When the (11-20) surface of ZnHfO3 (R3c) (5.3 Å film) is calculated with PBE (remark: doubtful: it includes the strain energy of another functional's geometry), the surface energy is 1.39 J/m2.

We ran PBEsol on the orthorhombic cobalt ditelluride (001) surface (Pnnm, No. 58) (9.8 Å film) (remark: doubtful: it includes the strain energy of another functional's geometry) and found that its surface energy is 0.68 J/m2.